First-principles data

hydroxylated α-cristobalite SiO$_2$(101) (single silanols, 4.9 OH/nm²), band of the bend of OH bonded to Si (mixed with the Si-O stretch of OH bonded to Si; motion of the slab's own bonds; the highest in wavenumber of 3 such; one mode per cell) at the reacting site after the step Ta-O-H* + HfCl4 → Ta-O-HfCl3* + HCl (earlier: TaCl5 binds at O-H and loses Cl as HCl, then H2O replaces the grafted group's Cl with OH, releasing HCl (four times)), 1.6 nm² supercell
functional: r2SCAN+rVV10
remark: not checked against measurements; the product may have lower forms
infrared band strength per cell for out-of-plane polarisation: 4.6 km/mol